First-principles data

* In4AsPN2 (P-42m): LDA alloy formation enthalpy from the P-43m parent compounds In4AsP3 and In4AsN3 58.84 meV atom⁻¹